DFT results

the reaction Rh(C2H4)2(Cp)* → Rh(C2H4)2* + (Cp)* on Rh(100) by RPBE//rev-vdW-DF2 (remark: an adsorbate's ring lies on the surface, and has nearly left its metal; the barrier may be too low, as DFT didn't follow the whole path) → activation barrier from the adsorbed reactant 0.06 eV
interstitial H near the interface of SiO2 on relaxed Si0.5Ge0.5(001), 0.3 Å into the Si0.5Ge0.5 from interface 1, bonded to 2 Si at charge +1, bonded to 1 Si at charge -1 by TASK (remark: one site in one model; the same calculation in HSE06 missed its lab check) → transition level above valence band of Si0.5Ge0.5 (+1/-1) 0.37 eV
one Y atom on free-standing pristine monolayer 1T-SnS2 by rev-vdW-DF2 on r²SCAN+rVV10 geometries (remark: the same calculation in r2SCAN+rVV10 missed its lab check; may not be converged; a lower state that displaces an atom of the sheet isn't counted) → binding energy (at its deepest site, against the free atom, positive if bound) 6.02 eV
(100) surface of Si0.5Ge0.5 with each dimer capped by OH at silicon and H at germanium, the groups alternating sides along the row, surface Ge atom (bonded to H and 2 Ge, and to F of the adsorbate; 1.4 Å below the adsorbate-free surface's top heavy atom) beside reacted XeF2 (split into Xe (with no bond to the surface), F (on Ge) and F (on Si)), coverage 0.82 per nm² by r²SCAN+rVV10 (remark: one random arrangement of the alloy; other products may be lower) → bond length Ge-H 1.53 Å, bond length Ge-Ge 2.44 Å, bond length Ge-F (to the adsorbate) 1.80 Å
ZrHfO4 (No. 7), N incorporated on the O sublattice paired with N incorporated on the O sublattice (N(O)–N(O)), polar orthorhombic phase, Hf and Zr in alternate (001) planes, charge +1, spin 1/2, on the O site with 1 Hf and 2 Zr at a mean 2.11 Å and the O site with 1 Hf and 2 Zr at a mean 2.11 Å, about C1 symmetry, nucleus: Zr with 6 O at 2.11 to 2.34 Å and 1 N at 2.19 Å, 3.03 Å from the atom with the most spin by DD-PBE0 on HSE06 geometries → quadrupole coupling eQVzz/h of ⁹¹Zr 22.8 MHz, net spin on the atom (in its Voronoi cell) 0.039 electrons
reaction ScCp2Cl* → Sc(cyclo[CCHCHCHCH])CpCl* + H* on Sc/Si-terminated ScSi(010) (axes c < a < b) by r²SCAN+rVV10//rev-vdW-DF2 (remark: this method puts whole depositions too far uphill) → reaction energy (each species adsorbed separately) -0.61 eV
reaction Ni(tmeda)Cl* → Ni(tmeda)* + Cl* on Si-terminated NiSi2(111), tmeda: tetramethylethylenediamine by harmonic transition-state theory on r²SCAN+rVV10//rev-vdW-DF2 (remark: the same calculation in rev-vdW-DF2 missed its lab check on barriers) → log10 of the forward rate constant in s⁻¹ (200 °C) 10.0, log10 of the forward rate constant in s⁻¹ (300 °C) 10.5, log10 of the forward rate constant in s⁻¹ (400 °C) 10.8, log10 of the backward rate constant in s⁻¹ (300 °C, per site at unit coverages) 5.3
gas-phase protonolysis RuOF4 + (CH3)3CNH2 → RuO((CH3)3CNH)F3 + HF by transition-state theory with Eckart tunneling on r²SCAN-D4//ωB97X-D3(BJ) (remark: the same calculation in ωB97M-V missed its lab check on rates; overstated, as the saddle lies below the reactants) → log10 of the rate constant in cm³ molecule⁻¹ s⁻¹ (100 °C, high-pressure limit) -9.5, log10 of the rate constant in cm³ molecule⁻¹ s⁻¹ (200 °C, high-pressure limit) -9.5, log10 of the rate constant in cm³ molecule⁻¹ s⁻¹ (300 °C, high-pressure limit) -10.0, log10 of the rate constant in cm³ molecule⁻¹ s⁻¹ (400 °C, high-pressure limit) -10.6
layered hexagonal ZnO alloyed with Cd (25% of the cation sublattice), flat layers imposed, clamped to the wurtzite phase's (0001) plane at +2% biaxial strain, one quasi-random Zn36Cd12O48 cell by r²SCAN (remark: not checked against measurements) → lattice constant a 3.397 Å, lattice constant c 4.825 Å
initially bare Si(111), with adatoms and rest atoms (2×2), then modified (added H: 15.6 per nm²), recoil ejection of SiH3 from the surface, kick along the outward normal to the group SiH3 as a whole, which has 1 Si-Si bond to the surface and whose Si lies 0.73 Å below the highest atom, 1.54 nm² cell at 0 K, one trajectory after a recoil of 3.928 eV by r²SCAN molecular dynamics → largest displacement in the slab (as the SiH3 comes clear) 1.50 Å
amorphous In-Zn-O with In:Zn = 1:3, Zn atom (bonded to 4 O; 2.43 Å from the defect) at an O vacancy holding two H (charge +2; as one H on metal and a hydroxyl; the missing O was bonded to 1 In and 3 Zn; nearest metals In at 1.9 Å, Zn at 2.2 Å, Zn at 2.2 Å, Zn at 2.3 Å and In at 3.3 Å) by r²SCAN (remark: such values missed their lab check; a learned potential made the glass) → quadrupole coupling C_Q of ⁶⁷Zn -18.4 MHz, field-gradient asymmetry η 0.50
2H-MoTe2 (P63/mmc) with Ti on 4.17% of the Mo sites (5.4×10²⁰ cm⁻³), bulk layered crystal, periodic array of neutral dopants, at the undoped r2SCAN+rVV10 lattice, site symmetry mm2, no spin-orbit coupling by r²SCAN on r²SCAN+rVV10 geometries (remark: not checked against measurements; another form is close in energy, and other methods may prefer it; its carriers are neither clearly free nor bound) → shift on doping of the lowest level into which the conduction band edge splits (majority spin) -0.168 eV, spectral weight of the lowest level into which the conduction band edge splits (majority spin) 17 %, shift on doping of the second-lowest level into which the conduction band edge splits (majority spin) 0.013 eV, spectral weight of the second-lowest level into which the conduction band edge splits (majority spin) 44 %, shift on doping of the third-lowest level into which the conduction band edge splits (majority spin) 0.065 eV, spectral weight of the third-lowest level into which the conduction band edge splits (majority spin) 30 %
Se substituted for the threefold-coordinated N of a dangling bond backed by three Ga, near the Al2O3/GaN(0001) interface, 1.2 Å into the GaN from interface 2, the N face, (000-1), of GaN against Al2O3 by HISS (remark: one site in one model; shallow levels aren't counted) → stable charge across the gap of GaN 0.00 e
Ge diffusion along the (10-12)[1-210] symmetric tilt grain boundary in hcp Ru by GGA-PBEsol (remark: the same calculation in r2SCAN missed its lab check) → energy of the substitutional Ge above the most stable state of Ge there 0.00 eV, energy of the pair of substitutional Ge and a vacancy on Ru sites above the most stable state of Ge there 1.27 eV, energy of the Ge interstitial or interstitialcy above the most stable state of Ge there 3.57 eV
borosilicate glass with 4 B per 15 Si and one extra Ag atom, charge +1, mean over cells' lowest sites by r²SCAN (remark: the glass is a bond-switching model) → Bader charge of Ag 0.78 e, net spin moment 0.0 μB
hydroxylated m-HfO2(001) at a bridging OH coverage of 7.6 nm⁻², Al atom (in CH3AlCl; bonded to C and Cl, and to 3 O of the surface) of the adsorbed product of the step O-H* + AlMe2Cl → O-AlMeCl* + CH4, coverage 0.95 per nm² by HSE06 ΔSCF on r²SCAN+rVV10 geometries (remark: not checked against measurements; the product may have lower forms) → core-level Al 2p3/2 binding-energy shift (relative to Al bonded to 2 C and Cl in gaseous AlMe2Cl) -1.87 eV
amorphous In-Zn oxide (In:Zn = 1:5), Zn atom (bonded to 4 O at 1.94 to 2.03 Å), defect-free, quenched sample 5 by r²SCAN (remark: such values missed their lab check; a learned potential made the glass) → quadrupole coupling C_Q of ⁶⁷Zn 10.5 MHz, field-gradient asymmetry η 0.37
diffusion of subsurface C toward the Si-terminated tetragonal WSi2(112) surface, 1.2 C atoms/nm², from its most stable site 2.15 to 4.3 Å deep to that up to 2.15 Å deep by rev-vdW-DF2 (remark: not checked against measurements; a host atom moved far off its site; the saddle leads to a state with a displaced host atom; not the effective barrier, as the route passes a lower minimum that would trap the atom) → energy of the saddle point relative to the starting site (without zero-point energy) 0.37 eV
product complex formed when Al(N(CH3)2)3 is protonolyzed by PH3 in the gas phase to Al(N(CH3)2)2(PH2) and HN(CH3)2, singlet by ωB97X-D3(BJ) → Al-N distance (bond that the reaction breaks) 2.05 Å, Al-N Mayer bond order (bond that the reaction breaks) 0.54, H-P distance (bond that the reaction breaks) 3.24 Å, H-P Mayer bond order (bond that the reaction breaks) 0.00, Al-P distance (bond that the reaction forms) 2.35 Å, Al-P Mayer bond order (bond that the reaction forms) 1.07
Ir(CH2CHCH2)* scission to Ir(CH2CHCH)* + H* on Si-terminated IrSi (011) (axis convention b < a < c) precovered by 15.3 Si nm⁻², 1.57 nm² cell by r²SCAN+rVV10//rev-vdW-DF2 (remark: this method puts whole depositions too far uphill; the surface itself rearranges; an adsorbed state may be short-lived; the layer is metastable) → reaction energy (each species adsorbed separately) 0.26 eV
hydroxylated wurtzite ZnO(10-10), with 3.0 terminal OH, 3.0 bridging OH and 3.0 H2O per nm², etch step *Zn + *OH + HI(g) → *Zn-I + H2O(g) (HI turning OH into H2O), 1.34 nm² cell by r²SCAN+rVV10 → highest occupied level of the slab (before the step, relative to vacuum) -5.85 eV, lowest unoccupied level of the slab (before the step, relative to vacuum) -4.08 eV, highest occupied level of the slab (after the step, with any gaseous product gone, relative to vacuum) -6.21 eV, lowest unoccupied level of the slab (after the step, with any gaseous product gone, relative to vacuum) -4.42 eV
a free-standing (001) film of 6 cation layers cut from monoclinic (P21/c) ZrO2, 2×1 cell, bare, doped with 1 Sr for Zr and 1 O vacancy per 54 Å² cell, dopants in the outermost cation layer by r²SCAN on r²SCAN+rVV10 geometries (remark: the same calculation in r2SCAN+rVV10 missed its lab check; the doped film is only metastable with the dopants in the middle) → segregation energy from the film's middle (negative if favorable) -2.057 eV per Sr
bare amorphous InGaZnO4, band of the umbrella of CH3 bonded to Al (the higher in wavenumber of 2 such; one mode per cell) at the reacting site before the step AlMe2* → AlMe* + Me* (earlier: AlMe3 monomer dissociates at its bond to Me), 1.2 nm² cell by r²SCAN+rVV10 (remark: not checked against measurements; one small patch, and a learned potential made the glass) → infrared intensity (per cell, field normal to the surface) 5.0 km/mol
amorphous In-Ga-O with In:Ga = 1:1, O atom (bonded to 3 In and 1 Ga; 3.30 Å from the defect) at interstitial H (charge +1; as a hydroxyl; nearest metals In at 2.6 Å, In at 2.6 Å, In at 3.0 Å, In at 3.4 Å and In at 3.4 Å) by r²SCAN (remark: such values missed their lab check; a learned potential made the glass) → quadrupole coupling C_Q of ¹⁷O -1.47 MHz, field-gradient asymmetry η 0.73
amorphous Al2O3 between W(110) electrodes with 6.2 more O per nm², O atom (bonded to 3 Al at 1.78 to 1.92 Å; 2.5 Å from the defect's centre; 3.7 Å into the amorphous Al2O3 from the electrode's outer plane) at an O vacancy (1.4 Å outside the electrode's outer plane) in a stack by r²SCAN ΔSCF (remark: atoms' shifts narrowly missed their lab check; one small model of the interface; the stack has a lower, rebuilt form; the oxide's binding energies are probably too high) → core-level O 1s binding energy (from the Fermi level, calibrated to one measured line) 532.03 eV
Al2Au (No. 225), vacancy-assisted Fe migration, on Al's site, paired with a vacancy of Al by r²SCAN (remark: this method missed its lab check; a lower path may be missing) → activation energy of diffusion at a fixed vacancy concentration 0.95 eV
hydroxylated α-Al2O3(1-102), with 4.1 terminal OH and 4.1 bridging OH per nm², Cl atom (bonded to Hf, and to Al of the surface; accepting an H bond from O; one of 2 alike) of intact adsorbed HfCl4, coverage 0.82 per nm² by PBEsol ΔSCF on r²SCAN+rVV10 geometries (remark: its lab check passed, but had no case like this; a bond of the surface opens) → core-level Cl 2p3/2 binding energy (from the vacuum level of the adsorbate-free surface, calibrated to one measured line) 203.65 eV
amorphous Ga2O3, O atom (bonded to 3 Ga; 2.66 Å from the defect) at an O vacancy (charge 0; the missing O was bonded to 3 Ga; nearest metals Ga at 1.7 Å, Ga at 1.7 Å, Ga at 2.1 Å, Ga at 3.1 Å and Ga at 3.2 Å) by LAK on r²SCAN geometries (remark: such values missed their lab check; a learned potential made the glass; the sign means little, as η is near 1) → quadrupole coupling C_Q of ¹⁷O 4.50 MHz
BAs (No. 216), in compression along [111], other stresses relaxed by GGA-PBEsol → true compressive stress (at 12% compressive strain) 47.3 GPa, true compressive stress (at 14% compressive strain) 55.5 GPa, true compressive stress (at 16% compressive strain) 63.4 GPa, true compressive stress (at 18% compressive strain) 70.9 GPa, true compressive stress (at 20% compressive strain) 77.8 GPa, true compressive stress (at 22% compressive strain) 81.4 GPa
In-Ga-Zn oxide (amorphous, 1:1:2 metal atomic ratio), O atom (neighbours Zn at 1.88 Å (which has 3 O), Zn at 1.93 Å (5 O), Zn at 1.94 Å (4 O); 3.32 Å from the defect) at an O vacancy (charge 0; the missing O was bonded to 2 In and 2 Zn; nearest metals Zn at 1.7 Å, In at 2.0 Å, In at 2.1 Å, Zn at 2.4 Å and In at 3.2 Å), 1 eV broadening, energy scale calibrated to ZnO's measured peak by LAK with a full core hole on r²SCAN geometries (remark: such values missed their lab check; a learned potential made the glass) → onset of the O K-edge absorption (where the cross-section reaches 0.25 Mb) 531.60 eV, centroid of the O K-edge absorption (over 528 to 548 eV) 538.50 eV, peak energy of the O K-edge absorption (1st of 3 peaks) 534.8 eV, peak energy of the O K-edge absorption (2nd of 3 peaks) 537.5 eV, peak energy of the O K-edge absorption (3rd of 3 peaks) 542.7 eV
layered hexagonal phase of ZnO containing sodium at 8.33% and indium at 8.33% of the cation sites, constrained to stay flat, stress-free, one quasi-random Zn40Na4In4O48 cell by GGA-PBEsol (remark: not checked against measurements) → lattice constant a 3.473 Å, lattice constant c 4.499 Å
hydroxylated α-cristobalite SiO2(101) (single silanols, 4.9 OH/nm²), band of the antisymmetric C-H stretch of CH3 bonded to O (6 modes per cell) at the reacting site before the step O-Hf(OMe)3* + H2S → O-Hf(OMe)2(SH)* + MeOH (earlier: Hf(OMe)4 monomer binds at O-H and loses OMe as MeOH), 1.6 nm² cell by rev-vdW-DF2 (remark: such values missed their lab check in r2SCAN+rVV10) → harmonic wavenumber (intensity-weighted mean) 2975 cm-1